{"formula": "Cu4Ge2SeSTe4", "sg": "Cm, #8", "xc": "vdW-DF-cx", "remark": "doubtful: it includes the strain energy of another functional's geometry", "mixing energy relative to Cu2GeSeTe2 and Cu2GeSTe2 in the Imm2 structure [meV atom⁻¹]": 1.309}